DFT results

Calculations on a free-standing 4.95 nm thick (111) film of Cu (space group Fm-3m) (24 atomic layers, 300 K, current along [10-1]) with PBEsol on rescaled r2SCAN geometries (remark: not checked against measurements) yield a ballistic conductance per unit width G/W of 74.1 G₀/nm, a ballistic conductance per unit cross-sectional area of 1.16 ×10¹⁵ S/m², a (G_bal/A)/(G_bal/A)_bulk of 0.983 and a σ/σ_bulk in the constant relaxation time approximation with τ = τ_bulk of 0.929.

With DFT-LDA, we obtain for layered hexagonal ZnO doped with 16.7 cat% Be, held flat (fully relaxed, single Zn40Be8O48 SQS) (remark: not checked against measurements) an energy relative to the wurtzite phase of 185.4 meV per formula unit.

With transition-state theory on RPBE//r2SCAN+rVV10, we obtain for the etch step (*Ge)GeCl3 + Cl(g) → *Ge• + GeCl4(g) (Cl• breaking the last Ge-Ge back bond; once the site has reacted with 2 Cl2) on Si0.5Ge0.5(100)-(2×1) slab with every dimer atom bonded to a single Cl (initial bonded neighbors of one Ge at the site: Cl 2.17 Å, Cl 2.17 Å, Cl 2.18 Å, Ge 2.57 Å, 1.22 nm² slab cell) (remark: r2SCAN+rVV10 missed its lab check on barriers; a lower path may exist; includes the strain of a crowded layer; one random arrangement of the alloy; semilocal DFT tends to lower or remove radicals' barriers; without the halogen atom's spin-orbit coupling) a log10 of the rate per empty site in s⁻¹ for gas-phase reactant at 1 Torr crossing the barrier at 25 °C of -0.8, a log10 of the rate per empty site in s⁻¹ for gas-phase reactant at 1 Torr crossing the barrier at 250 °C of 1.3 and a log10 of the rate per empty site in s⁻¹ for gas-phase reactant at 1 Torr crossing the barrier at 600 °C of 2.5.

With DFT (PBEsol), we obtain for Re(0001) surface a workfunction of 5.07 eV.

With a mean-field microkinetic model on rev-vdW-DF2 (worse than guessing on published processes), we obtain for AB-type thermal ALD of NiSi on the Ni/Si-terminated (111) face of NiSi (A = CpNi(allyl), B = SiH2Cl2) (doses: 10 Pa for 2 s then 100 Pa for 10 s, with 5 s purges) (remark: this model missed its lab check; the model has no sink for the precursor's carbon, so any that stays limits growth; no growth of NiSi, with solid C favoured; that may be false, as this functional puts deposition too far uphill) a net areal density of Ni atoms added per cycle at 100 °C of 0.00 atoms/nm² and a net areal density of Si atoms added per cycle at 100 °C of 0.00 atoms/nm².

With B2GP-PLYP-D3(BJ)//ωB97X-D3(BJ), we obtain for the HfClBr⁺ + Br + 2e⁻ channel in electron ionization of gaseous HfClBr2 (remark: not checked against measurements) a 0 K thermochemical limit for the reaction of 11.95 eV.

With r2SCAN+rVV10//rev-vdW-DF2, we obtain for PO on Mo(110) (remark: the same calculation in rev-vdW-DF2 missed its lab check) an E_f [H2O(g)/PH3(g)/H2(g) reference] of -2.53 eV.

Calculations on a Si dangling bond (backed by two N and one O) near the interface of SiO2 on Si3N4 (a-Si3N4 side of interface 2, d = 0.7 Å) with hybrid DFT (HSE06) (remark: one site in one model; its depth differs with its charge; this method missed its lab check) yield a (+1/0) charge transition level above the VBM of amorphous Si3N4 of 2.04 eV.

With HSE06 on r2SCAN geometries, we obtain for tellurium-doped 4H-SiC (P6_3mc) containing 1.0×10²¹ cm⁻³ of substitutional Te_C (2.08% of that sublattice) (periodic array of neutral dopants, site beside 4 Si (hexagonal), at the undoped r2SCAN lattice, site symmetry m, no spin-orbit coupling) (remark: not checked against measurements; another form is close in energy, and other methods may prefer it) a change in VBM energy due to doping, with the host atom cores as reference of 0.115 eV, a fraction of spectral weight preserved at the valence band edge of 79 % and a Te character of the VBM of 12 %.

Calculations on gaseous IrF5 with PBE0-D3(BJ) yield a molecular dipole of 1.26 D, an E_HOMO of -9.49 eV, a calculated HOMO–LUMO gap of 3.00 eV, a zero-point energy (ZPE) of 29.1 kJ/mol, a S⦵(298 K) of 371 J/(mol K) and a harmonic wavenumber of the most intense infrared absorption of 684 cm⁻¹.

With hybrid DFT (HSE06), we obtain for an O vacancy with added H and F near the interface of amorphous Al2O3 on bixbyite In2O3(001) (a-Al2O3 side of interface 1, d = 0.1 Å) (remark: one site in one model) a net magnetic moment (spin only) in charge state +2 of 0.00 μ_B.

Calculations on a Ge_Al center in wurtzite AlN (net spin moment: 0 μB for charge +1, 1 μB for charge 0) with hybrid DFT (HSE06) (remark: one charge is never the lowest (negative U); such values missed their lab check) yield an E(q = +1, Req of q = 0) − E(q = +1, Req of q = +1) of 1.54 eV, a mean number of phonons emitted (Huang–Rhys factor) on relaxing in charge state +1 from the charge 0 geometry of 30, an effective vibrational quantum ħΩ at charge +1 along the generalized coordinate Q between charge states +1 and 0 of 47 meV, an effective vibrational quantum ħΩ at charge 0 along the generalized coordinate Q between charge states +1 and 0 of 42 meV and an emission linewidth at 0 K for hole capture by the 0 charge state of 0.68 eV.

With r2SCAN+rVV10 on r2SCAN geometries, we obtain for one impact of a neutral 25 eV Ar atom on chlorinated monoclinic HfO2(-111), with 2.3 terminal Cl and 6.9 bridging Cl per nm² (incident along the normal, aimed at a point 0.1 Å from the highest atom, which is Cl, on a line that passes 0.07 Å from Cl 2.1 Å above the top and 0.70 Å from Hf 0.2 Å below the top, slab at 0 K, at the moment of the greatest force on the projectile) (remark: not checked against measurements; one trajectory, not a mean) an E_pot − E_pot(slab at rest, projectile at ∞) of 12.69 eV.

Calculations on RP Sr3Ti2O7 ((001) film at +2% biaxial strain, space group Fmm2) with HSE06 on r2SCAN+rVV10 geometries (remark: not checked against measurements; functionals give different space groups) yield a calculated band-gap energy of 3.55 eV.

With r2SCAN-D4//ωB97X-D3(BJ), we obtain for the gas-phase dissociative ionization e⁻ + Ga(NMe3) → Ga⁺ + NMe3 + 2 e⁻ (remark: not checked against measurements) a 0 K thermochemical limit for the reaction of 6.74 eV.

With harmonic transition-state theory on r2SCAN+rVV10//rev-vdW-DF2, we obtain for the reaction Mo(N(CH3)2)2* → Mo(N(CH3)2)* + N(CH3)2* on Si-terminated hexagonal MoSi2(10-11) (remark: the same calculation in rev-vdW-DF2 missed its lab check on barriers; only an estimate, as no saddle converged) a log10 of the rate constant of the forward reaction in s⁻¹ at 200 °C of 8.7, a log10 of the rate constant of the forward reaction in s⁻¹ at 300 °C of 9.5, a log10 of the rate constant of the forward reaction in s⁻¹ at 400 °C of 10.0 and a lg(k_rev/s⁻¹) at 300 °C, site-normalised, unit coverages of 5.3.

With hybrid DFT (HSE06), we obtain for O interstitial in 1:3:6 (In:Ga:Zn) amorphous In-Ga-Zn oxide (at a site where it rests at charge 0 as a peroxide ion, with O bonded to Ga at 1.92 Å, Zn at 2.13 Å, Zn at 2.19 Å, and O bonded to Zn at 2.08 Å, Ga at 2.08 Å) (remark: a learned potential made the glass; not checked against measurements, and a related check on crystals missed; a single hole may be bound too weakly; one site in one model; a lower form of another sort isn't counted) a (0/1-) acceptor level below the conduction band of 0.83 eV and an acceptor ionization energy (0/1-) of 1.75 eV.

With DFT (r2SCAN), we obtain for N occupying the oxygen site in amorphous 2:1:2 In-Ga-Zn oxide (mean value over the sites) (remark: a learned potential made the glass; not checked against measurements, and a related check on crystals missed; a single hole may be bound too weakly) a correlation energy U of 0.15 eV.

Calculations on a surface O atom (bonded to H and 2 Zn; accepting an H bond from O, donating an H bond to O; 0.2 Å above the adsorbate-free surface's top heavy atom) beside the adsorbed product of the step O-ZnEt* + O3 → O-Zn(CH2CH2-OOOH)* (earlier: ZnEt2 binds at O-H and loses Et as C2H6) on hydroxylated wurtzite ZnO(0001), with 5.6 bridging OH per nm² (coverage 0.92 per nm²) with r2SCAN on r2SCAN+rVV10 geometries (remark: the slab has an unscreened polarization field; the product may have lower forms) yield a Bader charge on O in the ground state of -1.28 e and a Bader charge of O with the core hole (hole charge included) of -0.86 e.

Calculations on an O atom (bonded to 3 Al at 1.76 to 1.89 Å; 4.9 Å into the amorphous Al2O3 from the interface) in a stack of Al2O3-on-germanium system with (001) substrate orientation with r2SCAN ΔSCF on HSE06 geometries (remark: atoms' shifts narrowly missed their lab check; one small model of the interface) yield an oxygen 1s binding energy minus its average over the interior of the amorphous Al2O3 layer of 0.11 eV.

With transition-state theory on optB88-vdW//r2SCAN+rVV10, we obtain for bis(ethylbenzene)molybdenum adsorbed on a full inhibitor layer of (dimethylamino)trimethylsilane (bound by SiMe3(NMe2) → SiC5H14N* + ½ H2; 2.0 per nm²) on bare W(110) (1.48 nm² cell) (remark: not checked against measurements; a structure isn't fully relaxed; with estimated vibrations) an Arrhenius desorption activation energy of the intact molecule at 250 °C of 0.89 eV, a log10 of the molecular desorption rate constant in s⁻¹ at 150 °C of 7.9, a log10 of the molecular desorption rate constant in s⁻¹ at 250 °C of 9.9 and a log10 of the molecular desorption rate constant in s⁻¹ at 350 °C of 11.3.

Calculations on polar orthorhombic (Pca21) ZrO2 with Sn on 3.12% of the cation sites and uncompensated vacancies on 1.56% of the O sites (stress-free, one quasi-random Zr31SnO63 cell, uniform polarization reversal with oxygen crossing the cation planes, through Pbcm) with DFT (PBEsol) (remark: not checked against measurements) yield a polarization reversal barrier of 126.0 meV per formula unit, a ΔE between final and initial polarization states, E_final − E_initial, with dopants kept on their original sites of -0.1 meV per formula unit and a half the switched polarization along c of 65.8 μC/cm².

With rev-vdW-DF2, we obtain for CH2N(CH2)NH2* dissociation into CH2NCH2* and NH2* on Ir(111) (remark: not checked against measurements) a ΔrE for separately adsorbed species of -0.60 eV.

Calculations on an overlayer of NH2 on Si-terminated TiSi(210) (b < c < a setting) (0.97 nm² surface supercell) with RPBE//rev-vdW-DF2 (remark: not checked against measurements; lies above a mixture of thinner and denser layers in rev-vdW-DF2) yield an adlayer formation energy per adsorbate at 10.3/nm², with gaseous NH3 and H2 as reference states of 0.26 eV.

Calculations on the reaction CH2CHCHCH2* + O* → CH2CHCCH2* + OH* on Ru(10-15) with harmonic transition-state theory on RPBE//rev-vdW-DF2 yield a lg(kf/s⁻¹) at 200 °C, site-normalised, unit coverages of -11.5, a lg(kf/s⁻¹) at 300 °C, site-normalised, unit coverages of -7.2, a lg(kf/s⁻¹) at 400 °C, site-normalised, unit coverages of -4.2 and a lg(k_rev/s⁻¹) at 300 °C, site-normalised, unit coverages of 0.0.

With r2SCAN+rVV10, we obtain for HCl/Ti(0001), clean surface (coverage 0.84 per nm², reacted: split into Cl (on Ti) and H (on Ti), 1 Cl-H bond opened) (remark: the slab's magnetism is unchecked; the slab's magnetism is probably much exaggerated) a shortest bond from adsorbate Cl to surface Ti of 2.49 Å and a shortest bond from adsorbate H to surface Ti of 1.96 Å.

Calculations on tricarbonyl(trimethylenemethane)ruthenium adsorbed on a full inhibitor layer of acetic acid (bound by AcOH + NH2* → C2H3O2* + NH3; 4.3 per nm²), less one molecule per cell, on amorphous Si3N4 with 4.3 NH2 and 4.3 NH per nm² (1.16 nm² cell) with transition-state theory on HSE06-D3(BJ)//r2SCAN+rVV10 (remark: not checked against measurements; one patch of a glass that a learned potential made; the slab has a lower form; with estimated vibrations) yield an Arrhenius desorption activation energy of the intact molecule at 250 °C of 0.55 eV, a log10 of the molecular desorption rate constant in s⁻¹ at 150 °C of 11.0, a log10 of the molecular desorption rate constant in s⁻¹ at 250 °C of 12.3 and a log10 of the molecular desorption rate constant in s⁻¹ at 350 °C of 13.1.

Calculations on the Vac_Mg–N_O pair in rocksalt MgO (lowest-energy structure taken separately for each charge) with DD-r2SCAN (remark: the supercell may bias an open shell's anisotropy; not checked against measurements) yield a lowest of the three principal elastic dipole components, charge +1, Fermi level pinned to the VBM (positive = lattice dilation) of 2.9 eV, a middle of the three eigenvalues of the elastic dipole P, charge state q = +1, Fermi level pinned at the VBM, P > 0 for expansion of 9.8 eV and a largest eigenvalue of the defect force-dipole tensor at charge +1, with the Fermi level at the valence band edge (positive when the defect expands the lattice) of 12.1 eV.

With harmonic transition-state theory on optB88-vdW//rev-vdW-DF2, we obtain for N2* → 2 N* on the Al-terminated (100) surface of RuAl (remark: the same calculation in rev-vdW-DF2 missed its lab check on barriers) a log10 of the rate constant of the forward reaction in s⁻¹ at 200 °C of 3.6, a log10 of the rate constant of the forward reaction in s⁻¹ at 300 °C of 5.3, a log10 of the rate constant of the forward reaction in s⁻¹ at 400 °C of 6.5, a lg(k_rev/s⁻¹) at 300 °C, site-normalised, unit coverages of -1.0 and a log10 of the reaction probability per incident gas molecule at 300 °C of -5.7.

With HSE06+rVV10 on r2SCAN+rVV10 geometries, we obtain for Au single atom on defective free-standing 1H-MoSe2 monolayer with a four-atom vacancy (1 Mo + 3 neighbouring Se) cut from the upper side (remark: not checked against measurements; a trap on the path costs more to leave; from below, a trap on the path costs more to leave; leaving the opening costs more) an energy barrier for penetration through the sheet from above, measured from the landing site of 0.05 eV.

Calculations on the YCl(SH)⁺ + Cl + 2e⁻ channel in electron ionization of gaseous YCl2(SH) with r2SCAN-D4//ωB97X-D3(BJ) (remark: not checked against measurements) yield a 0 K thermochemical limit for the reaction of 11.67 eV.

Calculations on Ga2O3 (space group C2/m) (β-gallia-type structure, axes b < c < a, β = 104°, in hydrostatic tension) with DFT (r2SCAN) yield a min. phonon freq. (3% avg. linear strain, small-supercell q-points, excl. Γ acoustic modes, imaginary if < 0) of 3.16 THz.